| Crystal | Symmetry | System | Method | Remark | Result |
|---|---|---|---|---|---|
| gallium zinc oxide (amorphous, 1 Ga per 2 Zn) | - | O atom (bonded to 2 Ga and 1 Zn; 3.15 Å from the defect) at an O vacancy (charge 0; the missing O was bonded to 1 Ga and 2 Zn; nearest metals Zn at 1.3 Å, Ga at 1.6 Å, Zn at 1.7 Å, Zn at 3.4 Å and Ga at 3.5 Å) | r²SCAN | not checked against measurements; a learned potential made the glass; with the core hole its sign may differ | initial-state O 1s binding-energy shift (relative to its element's mean in the defect-free film) 0.03 eV; initial-state O 1s binding-energy shift (relative to the same atom without the defect) 0.07 eV |
| theta-Al2O3 | C2/m | Hf on Al's site, charge 0, spin 1/2, on the Al site with 6 O at a mean 1.93 Å, about Cs symmetry, nucleus: O with 3 Al at 1.78 to 1.84 Å, 3.15 Å from the atom with the most spin | HSE | - | net p spin on the atom (in its PAW sphere) 0.040 electrons |
| wurtzite aluminum nitride | P6₃mc | Ge on the Al site paired with Si on the Al site, charge -1, spin 1/2, about Cs symmetry, nucleus: Al with 4 N at 1.87 to 1.90 Å, 5.12 Å from the atom with the most spin, mean of 2 alike | DD-PBE0 on HSE06 geometries | this charge is never the stable one | quadrupole coupling eQVzz/h of ²⁷Al 2.13 MHz; net spin on the atom (in its Voronoi cell) 0.006 electrons |
| ordered Hf₀.₅Zr₀.₅O₂ | Pc | Sr on the Hf site paired with Sr on the Hf site, polar orthorhombic phase, Hf and Zr in alternate (001) planes, charge -1, spin 1/2, about C1 symmetry, nucleus: Zr with 7 O at 2.02 to 2.29 Å, 3.99 Å from the atom with the most spin | HSE | this charge is never the stable one | quadrupole coupling eQVzz/h of ⁹¹Zr 23.3 MHz; field-gradient asymmetry η 0.89; net spin on the atom (in its Voronoi cell) 0.010 electrons; net s spin on the atom (in its PAW sphere) 0.003 electrons; net p spin on the atom (in its PAW sphere) 0.003 electrons; net d spin on the atom (in its PAW sphere) 0.004 electrons |
| step Ru(acac)2(CO)₂* → Ru(CH₃C(O)CHC(CH₂)O)(acac)(CO)₂* + H* on an Ru(0001) slab carrying 3.8 preadsorbed NH per nm² | - | 1.59 nm² cell, acac: acetylacetonate | harmonic transition-state theory on RPBE//rev-vdW-DF2 | may be too fast, as any rise to the separated fragments isn't counted; the reactant is unbound in this method, so this means little | log10 of the forward rate constant in s⁻¹ (200 °C) 12.7; log10 of the forward rate constant in s⁻¹ (300 °C) 12.9; log10 of the forward rate constant in s⁻¹ (400 °C) 13.0 |
| OH-terminated α-cristobalite SiO₂(101) with 4.9 single Si-OH groups per nm² | - | band of the rock of CH3 bonded to C (the highest in wavenumber of 3 such; 4 modes per cell) at the reacting site after the step O-H* + Mo(NtBu)2(NMe2)2 → O-Mo(NtBu)2(NMe2)* + HNMe2, lateral cell size 1.6 nm² | GGA-PBEsol | such values missed their lab check in r2SCAN+rVV10; the product may have lower forms | harmonic wavenumber (intensity-weighted mean) 998 cm-1 |
| a-HfO₂/a-InGaZnO₄ stack | - | added O atom (bonded to 1 O at 1.46 Å, 1 Hf at 2.10 Å and 1 Zn at 2.18 Å; 0.5 Å into the amorphous HfO2 from the interface) at interstitial O (charge 0; 0.5 Å into the amorphous HfO2 from the interface) in a stack | PBEsol ΔSCF on HSE06 geometries | atoms' shifts narrowly missed their lab check; one small model of the interface; a final state kept from drawing electrons into an empty level | core-level O 1s binding-energy shift (relative to the mean line inside the amorphous HfO2 without the defect) 2.06 eV; initial-state part of the O 1s shift (relative to the mean line inside the amorphous HfO2 without the defect) 2.00 eV; final-state (screening) part of the O 1s shift (relative to the mean line inside the amorphous HfO2 without the defect) 0.06 eV |
| ZnSnO₃ with an amorphous structure | - | reaction Sn-O + H2O → Sn-OH + H-O of one molecule with one Sn-O bond, lowest identified by screening such bonds | r²SCAN+rVV10 | this method missed its lab check on reaction energies; a learned potential made the glass; the search is unsure in glasses with a metal; the attacked bond doesn't fully break | reaction energy (from the free gas and the empty glass, negative if favourable) -0.42 eV |
| CH3 adsorbed on Al-terminated RuAl(100) precovered with 11.2 CO per nm² | - | 1.07 nm² cell | rev-vdW-DF2 | the layer rearranges into a higher form than its reference, and a lower one may exist | net Bader charge on the adsorbate -0.71 e; work function change on adsorption 0.06 eV; highest harmonic wavenumber of the adsorbate 3064 cm-1 |
| fluorinated MgO(111), with 13.1 F per nm² | - | reaction MgCl* + F* + SiCl4(g) → MgCl2* + SiFCl3(g) at a top Mg atom (originally bonded to 3 O and 3 F), 1.22 nm² cell | rev-vdW-DF2//r²SCAN+rVV10 | not checked against measurements; a state may be metastable | reaction energy of the ligand's uptake 0.41 eV |
| amorphous Ga-Zn oxide (Ga:Zn = 5:1) | - | O atom (neighbours Ga at 1.87 Å (which has 5 O), Zn at 1.93 Å (4 O), Zn at 2.10 Å (4 O); 2.51 Å from the defect) at an O vacancy holding two H (charge +1; as two H on metals; the missing O was bonded to 2 Ga and 1 Zn; nearest metals Ga at 1.8 Å, Ga at 2.2 Å, Zn at 2.3 Å, Ga at 2.9 Å and Ga at 3.2 Å) | LAK on r²SCAN geometries | a learned potential made the glass; the structure isn't a minimum in HSE06; this form is never the stable one in HSE06 | isotropic ¹⁷O hyperfine coupling -16.8 MHz; principal ¹⁷O hyperfine value (smallest in size) -5.2 MHz; principal ¹⁷O hyperfine value (middle in size) -5.3 MHz; principal ¹⁷O hyperfine value (largest in size) -40.0 MHz |
| HfO₂:(Y,Mo) in the polar Pca2₁ phase, on 12.5% and 6.25% of cation sites respectively | - | fully relaxed, one Hf₂₆Y₄Mo₂O₆₄ SQS, uniform switching through the tetragonal P4_2/nmc structure | GGA-PBEsol | the same calculation in r2SCAN+rVV10 missed its lab check; probably an upper bound; real films switch at far lower fields | intrinsic coercive field from the path's steepest slope (forward) 12.5 MV/cm; intrinsic coercive field from the path's steepest slope (backward) 9.5 MV/cm |
| pristine β-Si₃N₄(101̄0) | - | C atom (in a molecule with no bond to the surface; bonded to 3 H and Ga; C-Ga 1.88 Å) of intact adsorbed GaMe3, adsorbed at a surface density of 0.76 × 10¹⁴ per cm² | PBEsol ΔSCF on r²SCAN+rVV10 geometries | its lab check passed, but had no case like this; partly dissociated, with a bond stretched by over 18%; at best metastable, as a reacted form is lower; less sure, as electrons probably drifted into a level that the hole pulls down | core-level C 1s binding energy (from the vacuum level of the adsorbate-free surface, calibrated to one measured line) 290.47 eV |
| Ge(111) with each top-layer Ge atom bearing one H | - | reaction Ge-H* + AlMe3 → Ge-AlMe2* + CH4 (ligand exchange on a hydrogen-ended surface), 1.25 nm² slab cell | transition-state theory on RPBE//r²SCAN+rVV10 | not checked against measurements | log10 of the rate of crossing the barrier in s⁻¹ (from the gas at 1 Torr, per free site, 100 °C) -15.7; log10 of the rate of crossing the barrier in s⁻¹ (from the gas at 1 Torr, per free site, 200 °C) -12.4; log10 of the rate of crossing the barrier in s⁻¹ (from the gas at 1 Torr, per free site, 300 °C) -10.2; log10 of the rate of crossing the barrier in s⁻¹ (from the gas at 1 Torr, per free site, 400 °C) -8.7 |
| TS of the protolysis SiBr₂Cl₂(g) + HCl(g) → SiBrCl₃(g) + HBr(g) | - | S = 0 pathway | ωB97X-D3(BJ) | - | magnitude of the imaginary frequency 409 cm-1; total Hirshfeld charge on the first reactant's atoms -0.17 e |
| YAG (YAG) | - | Na on the Al site, Wyckoff 16a site, 6-fold coordinated by O, mean neighbour distance 1.92 Å | HSE | a charge may not be stable; a further charge may be stable | highest stable charge 0.00 e |